Simulation summary

Sr3La(CN2)2F5 in Cm was studied in r²SCAN, where its vibrational contribution to the free energy at 50 K equals 71 meV atom⁻¹, its vibrational contribution to the free energy at 100 K equals 68 meV atom⁻¹, its vibrational contribution to the free energy at 200 K equals 56 meV atom⁻¹, its vibrational contribution to the free energy at 298 K equals 35 meV atom⁻¹, its vibrational contribution to the free energy at 600 K equals -65 meV atom⁻¹ and its vibrational contribution to the free energy at 1000 K equals -253 meV atom⁻¹.
Ba2SrTeO6 in C2/m was studied in r²SCAN, where its vibrational contribution to the free energy at 50 K equals 55 meV atom⁻¹, its vibrational contribution to the free energy at 100 K equals 51 meV atom⁻¹, its vibrational contribution to the free energy at 200 K equals 37 meV atom⁻¹, its vibrational contribution to the free energy at 298 K equals 14 meV atom⁻¹, its vibrational contribution to the free energy at 600 K equals -94 meV atom⁻¹ and its vibrational contribution to the free energy at 1000 K equals -293 meV atom⁻¹.
Within r²SCAN, tetragonal cesium platinum hydride (Cs2PtH4) in P42/mnm, #136 is found to have a vibrational contribution to the free energy at 50 K of 116 meV atom⁻¹, a vibrational contribution to the free energy at 100 K of 110 meV atom⁻¹, a vibrational contribution to the free energy at 200 K of 91 meV atom⁻¹, a vibrational contribution to the free energy at 298 K of 65 meV atom⁻¹, a vibrational contribution to the free energy at 600 K of -44 meV atom⁻¹ and a vibrational contribution to the free energy at 1000 K of -235 meV atom⁻¹.
orthorhombic strontium magnesium germanide (SrMgGe) in Pnma, #62 was studied in r²SCAN, where its vibrational contribution to the free energy at 50 K equals 27 meV atom⁻¹, its vibrational contribution to the free energy at 100 K equals 23 meV atom⁻¹, its vibrational contribution to the free energy at 200 K equals 2 meV atom⁻¹, its vibrational contribution to the free energy at 298 K equals -31 meV atom⁻¹, its vibrational contribution to the free energy at 600 K equals -173 meV atom⁻¹ and its vibrational contribution to the free energy at 1000 K equals -422 meV atom⁻¹.
CaCu5-type Cu5Y was studied in r²SCAN, where its vibrational contribution to the free energy at 50 K equals 28 meV atom⁻¹, its vibrational contribution to the free energy at 100 K equals 25 meV atom⁻¹, its vibrational contribution to the free energy at 200 K equals 5 meV atom⁻¹, its vibrational contribution to the free energy at 298 K equals -26 meV atom⁻¹, its vibrational contribution to the free energy at 600 K equals -163 meV atom⁻¹ and its vibrational contribution to the free energy at 1000 K equals -405 meV atom⁻¹.
Within r²SCAN+rVV10, tetragonal H2Ra2Te in I4/mmm, #139 is found to have a vibrational contribution to the free energy at 50 K of 62 meV atom⁻¹, a vibrational contribution to the free energy at 100 K of 55 meV atom⁻¹, a vibrational contribution to the free energy at 200 K of 32 meV atom⁻¹, a vibrational contribution to the free energy at 298 K of 0.0 meV atom⁻¹, a vibrational contribution to the free energy at 600 K of -131 meV atom⁻¹ and a vibrational contribution to the free energy at 1000 K of -359 meV atom⁻¹.
hexagonal AsBCa3O3 in P63/mmc, #194 was studied in r²SCAN, where its vibrational contribution to the free energy at 50 K equals 70 meV atom⁻¹, its vibrational contribution to the free energy at 100 K equals 69 meV atom⁻¹, its vibrational contribution to the free energy at 200 K equals 57 meV atom⁻¹, its vibrational contribution to the free energy at 298 K equals 38 meV atom⁻¹, its vibrational contribution to the free energy at 600 K equals -58 meV atom⁻¹ and its vibrational contribution to the free energy at 1000 K equals -238 meV atom⁻¹.
trigonal calcium zinc phosphide (CaZn2P2) in P-3m1, #164 was studied in r²SCAN, where its vibrational contribution to the free energy at 50 K equals 36 meV atom⁻¹, its vibrational contribution to the free energy at 100 K equals 34 meV atom⁻¹, its vibrational contribution to the free energy at 200 K equals 18 meV atom⁻¹, its vibrational contribution to the free energy at 298 K equals -8 meV atom⁻¹, its vibrational contribution to the free energy at 600 K equals -131 meV atom⁻¹ and its vibrational contribution to the free energy at 1000 K equals -352 meV atom⁻¹.
Within r²SCAN, rhombohedral hafnium niobium oxide (HfNb3O6) in R-3, #148 is found to have a vibrational contribution to the free energy at 50 K of 67 meV atom⁻¹, a vibrational contribution to the free energy at 100 K of 66 meV atom⁻¹, a vibrational contribution to the free energy at 200 K of 58 meV atom⁻¹, a vibrational contribution to the free energy at 298 K of 43 meV atom⁻¹, a vibrational contribution to the free energy at 600 K of -39 meV atom⁻¹ and a vibrational contribution to the free energy at 1000 K of -203 meV atom⁻¹.
monoclinic strontium iron iridium oxide (Sr6FeIr2O12) in C2/m, #12 was studied in r²SCAN+U, where its vibrational contribution to the free energy at 50 K equals 52 meV atom⁻¹, its vibrational contribution to the free energy at 100 K equals 50 meV atom⁻¹, its vibrational contribution to the free energy at 200 K equals 38 meV atom⁻¹, its vibrational contribution to the free energy at 298 K equals 16 meV atom⁻¹, its vibrational contribution to the free energy at 600 K equals -88 meV atom⁻¹ and its vibrational contribution to the free energy at 1000 K equals -282 meV atom⁻¹.
monoclinic calcium zirconium tin nitride (Ca3Zr2SnN6) in C2/m, #12 was studied in r²SCAN, where its vibrational contribution to the free energy at 50 K equals 60 meV atom⁻¹, its vibrational contribution to the free energy at 100 K equals 59 meV atom⁻¹, its vibrational contribution to the free energy at 200 K equals 51 meV atom⁻¹, its vibrational contribution to the free energy at 298 K equals 35 meV atom⁻¹, its vibrational contribution to the free energy at 600 K equals -53 meV atom⁻¹ and its vibrational contribution to the free energy at 1000 K equals -225 meV atom⁻¹.
FeUO4 in Pca21 was studied in r²SCAN+U, where its vibrational contribution to the free energy at 50 K equals 57 meV atom⁻¹, its vibrational contribution to the free energy at 100 K equals 55 meV atom⁻¹, its vibrational contribution to the free energy at 200 K equals 44 meV atom⁻¹, its vibrational contribution to the free energy at 298 K equals 26 meV atom⁻¹, its vibrational contribution to the free energy at 600 K equals -70 meV atom⁻¹ and its vibrational contribution to the free energy at 1000 K equals -254 meV atom⁻¹.
hexagonal scandium indium nitride (Sc4InN3) in P63/mmc, #194 was studied in r²SCAN, where its vibrational contribution to the free energy at 50 K equals 60 meV atom⁻¹, its vibrational contribution to the free energy at 100 K equals 59 meV atom⁻¹, its vibrational contribution to the free energy at 200 K equals 50 meV atom⁻¹, its vibrational contribution to the free energy at 298 K equals 34 meV atom⁻¹, its vibrational contribution to the free energy at 600 K equals -55 meV atom⁻¹ and its vibrational contribution to the free energy at 1000 K equals -228 meV atom⁻¹.
Within r²SCAN, triclinic HO8P2RbZn2 in P-1, #2 is found to have a vibrational contribution to the free energy at 50 K of 97 meV atom⁻¹, a vibrational contribution to the free energy at 100 K of 95 meV atom⁻¹, a vibrational contribution to the free energy at 200 K of 84 meV atom⁻¹, a vibrational contribution to the free energy at 298 K of 66 meV atom⁻¹, a vibrational contribution to the free energy at 600 K of -20 meV atom⁻¹ and a vibrational contribution to the free energy at 1000 K of -184 meV atom⁻¹.
Within r²SCAN, monoclinic Be3(PO4)2·2H2O in C2/c, #15 is found to have a vibrational contribution to the free energy at 50 K of 150 meV atom⁻¹, a vibrational contribution to the free energy at 100 K of 150 meV atom⁻¹, a vibrational contribution to the free energy at 200 K of 145 meV atom⁻¹, a vibrational contribution to the free energy at 298 K of 136 meV atom⁻¹, a vibrational contribution to the free energy at 600 K of 82 meV atom⁻¹ and a vibrational contribution to the free energy at 1000 K of -34 meV atom⁻¹.
Within r²SCAN+rVV10, emplectite BiCuS2 is found to have a vibrational contribution to the free energy at 50 K of 30 meV atom⁻¹, a vibrational contribution to the free energy at 100 K of 25 meV atom⁻¹, a vibrational contribution to the free energy at 200 K of 2 meV atom⁻¹, a vibrational contribution to the free energy at 298 K of -31 meV atom⁻¹, a vibrational contribution to the free energy at 600 K of -175 meV atom⁻¹ and a vibrational contribution to the free energy at 1000 K of -424 meV atom⁻¹.